Compound  Space group  Method  Remark  Formation energy [eV/atom]
strontium superoxide (SrO<sub>4</sub>)  P2/m  r2SCAN+D3(BJ)  -  -1.02
PtCu<sub>3</sub>Al<sub>4</sub>  P4/mmm  r2SCAN  -  -0.40
MgCd<sub>5</sub>S<sub>4</sub>TeSe  Cm  LAK  doubtful: it includes the strain energy of another functional's geometry  -0.94
LiInSnTe3Se  P1  rMS-RPBEl  doubtful: it includes the strain energy of another functional's geometry  -0.46
MgBeGe<sub>2</sub>P<sub>4</sub>  I-4  PET-OMAD-S (machine-learned potential)  -  -0.24
HfIn<sub>2</sub>Ga  I-4m2  r2SCAN+SOC  -  -0.18
In2AsBi  I-42d  PBEsol  -  -0.05
MgPtCuPb  F-43m  HSE06  -  -0.31